compound	space group	case	method	result	observed
Ni₂PtAl₃	P4/mmm, No. 123	-	r2SCAN meta-GGA	density 8.62 g/cm3; energy above the lowest-energy combination of other phases 48 meV atom⁻¹; E_coh 5.07 eV/atom; D(EF) 0.36 per eV per atom	-
TaV₃C₄	I4/mmm, No. 139	-	r2SCAN meta-GGA	density 8.29 g/cm3; energy above the lowest-energy combination of other phases 97 meV atom⁻¹; E_coh 7.08 eV/atom; D(EF) 0.54 per eV per atom	-
K₂O	Imma, No. 74	-	HSE06 hybrid DFT	calculated minimum direct band gap 1.20 eV; density 1.19 g/cm3; energy above the lowest-energy combination of other phases 147 meV atom⁻¹	K2O (CaF2 type, Fm-3m): density 2.32 g/cm³
Na₂CdGeO₄	I4̄2m, No. 121	-	r2SCAN meta-GGA	average volume per atom 14.3 Å³/atom	-
RbTiCl4	Cmc21	-	r²SCAN+U+rVV10	maximum atomic magnetic moment μ_max 0.81 Bohr magnetons; μ0M 0.00 T; lowest energy among non-FM spin configurations, referenced to FM -2 meV per magnetic atom	-
Hf₄CoNi	I422, No. 97	nonmagnetic calculation	r2SCAN meta-GGA	ΔHf -0.25 eV/atom	-
SrLuScO4	Cmcm	-	r2SCAN meta-GGA	density 6.41 g/cm3; E_coh 6.64 eV/atom	-
SrLa₂Cu₂O₆	I4/mmm, No. 139	double counting: following, kelvin: 600	PBEsol+DMFT at 600 K, paramagnetic	largest persistent on-site moment along one axis in the paramagnetic DMFT solution 0.8 Bohr magnetons; highest DMFT-calculated instantaneous local moment along the quantization axis 0.92 Bohr magnetons	-